Calculated properties

Formula  System  Functional  Remark  Result
the Σ7 (111) twist grain boundary in rock-salt MgO  -  DFT-r2SCAN  -  largest cavity radius, center to nearest nucleus 1.88 Å
the Σ31 (7-32)[11-2] symmetric tilt grain boundary in bcc Ta  -  DFT-r2SCAN  -  largest cavity radius, center to nearest nucleus 2.16 Å
Σ21 coincidence site lattice (541)[1̄11] symmetric tilt boundary in face-centred cubic Au  -  DFT-r2SCAN  may depend on the cell's size  largest cavity radius, center to nearest nucleus 2.19 Å
Σ17(410)[001] STGB in fcc Ir  -  DFT-r2SCAN  -  largest cavity radius, center to nearest nucleus 2.38 Å
fcc Rh Σ83(735)[112̄] STGB  -  DFT-r2SCAN  -  largest cavity radius, center to nearest nucleus 2.19 Å
Σ27 (115)[1-10] symmetric tilt grain boundary in fcc Cu  -  DFT-r2SCAN  may depend on the cell's size  largest cavity radius, center to nearest nucleus 1.90 Å
(303̄4) twin boundary in MoP of WC structure type  -  DFT-r2SCAN  -  largest cavity radius, center to nearest nucleus 2.14 Å
asymmetric 51.7° grain boundary (6 -8 5)/(2 0 -1) (Σ25) in bcc Mo  -  DFT-r2SCAN  -  radius of the largest sphere containing no nuclei 2.20 Å
(311) twin interface in TiSi₂ (C54 structure)  axes labelled shortest to longest as a, b, c  DFT-r2SCAN  -  largest cavity radius, center to nearest nucleus 2.06 Å
(202̄1) twin boundary in TaN of WC structure type  -  DFT-r2SCAN  a lower structure may exist  largest cavity radius, center to nearest nucleus 2.23 Å
72° asymmetric boundary in hcp ruthenium where an (13 9̄ 4̄ 1) plane meets an (1̄2 5 7 9) plane  -  DFT-r2SCAN  -  radius of the largest sphere containing no nuclei 2.14 Å
MoSi₂ (C11b), (1 1 10)[11̄0] symmetric tilt grain boundary  -  DFT-r2SCAN  -  largest cavity radius, center to nearest nucleus 2.09 Å
asymmetric 61.9° grain boundary (1 -5 5)/(-7 -1 1) (Σ17) in L12 Al3Sc  -  DFT-r2SCAN  may depend on the cell's size  radius of the largest sphere containing no nuclei 2.39 Å
the (021) twin boundary in monoclinic ZrO2  -  DFT-r2SCAN  a lower structure may exist; may depend on the cell's size  largest cavity radius, center to nearest nucleus 2.20 Å
Σ33 [11̄0](554) symmetric tilt CSL boundary in BCC W  -  DFT-r2SCAN  -  largest cavity radius, center to nearest nucleus 2.20 Å
the Σ59 (553)[1-10] symmetric tilt grain boundary in fcc Al  -  DFT-r2SCAN  -  largest cavity radius, center to nearest nucleus 2.30 Å